Co₂MnAs(112) (space group #119) was studied in r2SCAN, where its surface energy equals 1.1 J/m2.
Within r2SCAN, the (111) surface of Ca2TiO4 (space group Pbam) is found to have a surface energy of 0.9 J/m2.
Within r2SCAN, a (110) slab of NbAs (niobium monoarsenide) (space group #109) is found to have a surface energy of 2.0 J/m2.
CuAgI₂(213) (space group #122) was studied in r2SCAN+rVV10, where its surface energy equals 0.2 J/m2.
The (312) surface of Fe3CoAl4 (space group I4/mmm) was studied in r2SCAN, where its surface energy equals 2.2 J/m2.
NiNbSi(20-21) (space group #189) (spin-restricted) was studied in r2SCAN, where its surface energy equals 2.4 J/m2.
L21 AlMnCo₂(331) was studied in r2SCAN, where its surface energy equals 2.6 J/m2.
Within r2SCAN, CuTa₅C₄(0001) (space group #194) is found to have a surface energy of 1.8 J/m2.
Fr₃TeO₃At(02-21) (space group #143) was studied in r2SCAN, where its surface energy equals 0.1 J/m2.
Within r2SCAN, the (331) surface of ScPtAs (space group F-43m) is found to have a surface energy of 1.5 J/m2.
A (112) slab of InVO₄ (indium orthovanadate) (space group #88) was studied in r2SCAN, where its surface energy equals 0.8 J/m2.
Within r2SCAN+rVV10, Ba₄P₂S(211) (space group #122) (remark: perhaps lowered by a distortion) is found to have a surface energy of 0.7 J/m2.